1. 3R-TaSe2 [R3m]: r²SCAN+D3(BJ) formation energy -0.92 eV per atom